According to PBEsol, ZnO (space group F-43m) has a n_e − n_o of 0.000. Experimentally, ZnO (zincite, P63mc) has a size of the birefringence of 0.016 (at 589 nm, uniaxial positive).
At the PBEsol level, ordered Sc0.5Al0.5N (space group P3m1) (pressurized to 15 GPa) (remark: doubtful) shows a n_e − n_o of 0.133.